Simulation summary

compound & symmetry & method & result \\
\hline
RbBiCuBr6 & P1 & r²SCAN+U+rVV10 & nearest-neighbour bond length d(Cu–Br) 2.43 angstrom; nearest-neighbour bond length d(Bi–Br) 2.74 angstrom; nearest-neighbour bond length d(Rb–Br) 3.36 angstrom \\
Cs3AgMg2Cl8 & P-3m1 & r²SCAN+rVV10 & nearest-neighbour bond length d(Mg–Cl) 2.28 angstrom; nearest-neighbour bond length d(Ag–Cl) 2.73 angstrom; nearest-neighbour bond length d(Cs–Cl) 3.30 angstrom \\
orthorhombic Zn$_{3}$CuSc$_{2}$ & Pmm2, No. 25 & r²SCAN & nearest-neighbour bond length d(Cu–Zn) 2.46 angstrom; shortest Zn–Zn bond length 2.48 angstrom; nearest-neighbour bond length d(Sc–Cu) 2.86 angstrom; nearest-neighbour bond length d(Sc–Zn) 2.86 angstrom \\
monoclinic V$_{5}$KS$_{8}$ & Cm, No. 8 & r²SCAN & nearest-neighbour bond length d(V–S) 2.29 angstrom; nearest-neighbour bond length d(K–S) 3.25 angstrom \\
tetragonal Sn$_{2}$Sc$_{2}$Eu$_{2}$O & I4/mmm, No. 139 & r²SCAN & nearest-neighbour bond length d(Sc–O) 2.26 angstrom; nearest-neighbour bond length d(Eu–O) 2.77 angstrom; nearest-neighbour bond length d(Sc–Sn) 3.07 angstrom \\
tetragonal MoVTa$_{4}$ & P4/mmm, No. 123 & r²SCAN & nearest-neighbour bond length d(Ta–V) 2.75 angstrom; nearest-neighbour bond length d(Ta–Mo) 2.78 angstrom \\
tetragonal InRu$_{4}$Zr$_{5}$ & P4/mmm, No. 123 & r²SCAN & nearest-neighbour bond length d(Zr–Ru) 2.80 angstrom; nearest-neighbour bond length d(Zr–In) 3.15 angstrom \\
monoclinic C$_{6}$H$_{6}$N$_{10}$O$_{10}$ & P2$_{1}$/c, No. 14 & r²SCAN+rVV10 & nearest-neighbour bond length d(H–O) 0.97 angstrom; nearest-neighbour bond length d(H–N) 1.06 angstrom; nearest-neighbour bond length d(O–N) 1.22 angstrom; shortest N–N bond length 1.27 angstrom; nearest-neighbour bond length d(C–N) 1.33 angstrom; shortest C–C bond length 1.40 angstrom \\
tetragonal Al$_{2}$Zn & I4/mmm, No. 139 & r²SCAN & nearest-neighbour bond length d(Zn–Al) 2.77 angstrom \\
tetragonal Zn$_{2}$Cu$_{4}$NiMg & P4/mmm, No. 123 & r²SCAN & nearest-neighbour bond length d(Cu–Zn) 2.51 angstrom; nearest-neighbour bond length d(Ni–Cu) 2.51 angstrom; nearest-neighbour bond length d(Mg–Cu) 2.64 angstrom \\
monoclinic Cs$_{5}$At$_{2}$Cl$_{3}$ & C2/m, No. 12 & r²SCAN+rVV10 & nearest-neighbour bond length d(Cs–Cl) 3.34 angstrom; nearest-neighbour bond length d(Cs–At) 3.95 angstrom \\
TlHoSe2 & R-3m & r²SCAN+rVV10 & nearest-neighbour bond length d(Ho–Se) 2.85 angstrom; nearest-neighbour bond length d(Tl–Se) 3.28 angstrom \\
hexagonal Sr$_{3}$Na$_{3}$Sb$_{2}$As & P-62m, No. 189 & r²SCAN+rVV10 & nearest-neighbour bond length d(Na–As) 3.04 angstrom; nearest-neighbour bond length d(Na–Sb) 3.18 angstrom; nearest-neighbour bond length d(Sr–As) 3.26 angstrom \\
monoclinic Au$_{2}$CoLa$_{8}$ & C2/m, No. 12 & r²SCAN & nearest-neighbour bond length d(La–Au) 3.03 angstrom; nearest-neighbour bond length d(La–Co) 3.06 angstrom \\
monoclinic SnCsI$_{2}$Cl & Cm, No. 8 & r²SCAN+rVV10 & nearest-neighbour bond length d(Sn–Cl) 2.60 angstrom; nearest-neighbour bond length d(Sn–I) 3.09 angstrom; nearest-neighbour bond length d(Cs–Cl) 3.99 angstrom \\
triclinic Np$_{2}$RbCl$_{6}$ & P-1, No. 2 & r²SCAN+rVV10 & nearest-neighbour bond length d(Np–Cl) 2.83 angstrom; nearest-neighbour bond length d(Rb–Cl) 3.30 angstrom \\
monoclinic ordered CuBr$_{1.5}$Cl$_{0.5}$ & C2/m, No. 12 & r²SCAN+U+rVV10 & nearest-neighbour bond length d(Cu–Cl) 2.31 angstrom; nearest-neighbour bond length d(Cu–Br) 2.41 angstrom \\
monoclinic IrBaCl$_{6}$ & C2/c, No. 15 & r²SCAN+rVV10 & nearest-neighbour bond length d(Ir–Cl) 2.30 angstrom; nearest-neighbour bond length d(Ba–Cl) 3.16 angstrom \\
Rb3LaU2Se6 & C2/m & r²SCAN+rVV10 & nearest-neighbour bond length d(U–Se) 2.97 angstrom; nearest-neighbour bond length d(La–Se) 3.02 angstrom; nearest-neighbour bond length d(Rb–Se) 3.41 angstrom \\
rhombohedral silver aluminum selenide & R-3m, No. 166 & r²SCAN & nearest-neighbour bond length d(Ag–Se) 2.47 angstrom; nearest-neighbour bond length d(Al–Se) 2.55 angstrom \\
YScSi4CN6 & P63mc & r²SCAN & nearest-neighbour bond length d(Si–N) 1.73 angstrom; nearest-neighbour bond length d(Si–C) 1.85 angstrom; nearest-neighbour bond length d(Sc–N) 2.17 angstrom; nearest-neighbour bond length d(Y–N) 2.50 angstrom \\
AgPbI3 & Cmc21 & r²SCAN+rVV10 & nearest-neighbour bond length d(Ag–I) 2.83 angstrom; nearest-neighbour bond length d(Pb–I) 3.11 angstrom \\
Ti4ZnC2 & Cmcm & r²SCAN & nearest-neighbour bond length d(Ti–C) 2.10 angstrom; nearest-neighbour bond length d(Ti–Zn) 2.56 angstrom \\
orthorhombic Zn$_{2}$MgCl$_{6}$ & Ibam, No. 72 & r²SCAN+rVV10 & nearest-neighbour bond length d(Zn–Cl) 2.26 angstrom; nearest-neighbour bond length d(Mg–Cl) 2.35 angstrom \\
Ni4Pd3Pt & I4/mmm & r²SCAN & nearest-neighbour bond length d(Ni–Pd) 2.61 angstrom; nearest-neighbour bond length d(Ni–Pt) 2.61 angstrom \\
monoclinic Rh$_{2}$Te$_{2}$BrCl & Cm, No. 8 & r²SCAN+rVV10 & nearest-neighbour bond length d(Rh–Cl) 2.54 angstrom; nearest-neighbour bond length d(Rh–Te) 2.56 angstrom; nearest-neighbour bond length d(Rh–Br) 2.62 angstrom \\
TbDyCl3 & C2/m & r²SCAN+rVV10 & nearest-neighbour bond length d(Tb–Cl) 2.70 angstrom; nearest-neighbour bond length d(Dy–Cl) 2.73 angstrom \\
cubic tetranickel nitride & - & r²SCAN & nearest-neighbour bond length d(Ni–N) 1.85 angstrom; shortest Ni–Ni bond length 2.62 angstrom \\
SmPtAl & Pnma & r²SCAN & nearest-neighbour bond length d(Pt–Al) 2.59 angstrom; nearest-neighbour bond length d(Sm–Pt) 2.89 angstrom \\
monoclinic InBiCl$_{6}$ & C2, No. 5 & r²SCAN+rVV10 & nearest-neighbour bond length d(In–Cl) 2.53 angstrom; nearest-neighbour bond length d(Bi–Cl) 2.72 angstrom \\
tetragonal Rh$_{2}$LaAs$_{2}$ & P4/nmm, No. 129 & r²SCAN & nearest-neighbour bond length d(Rh–As) 2.45 angstrom; nearest-neighbour bond length d(La–As) 3.25 angstrom \\
triclinic TaI$_{5}$Cl$_{6}$ & P-1, No. 2 & r²SCAN+rVV10 & nearest-neighbour bond length d(Ta–Cl) 2.34 angstrom; shortest I–I bond length 2.72 angstrom \\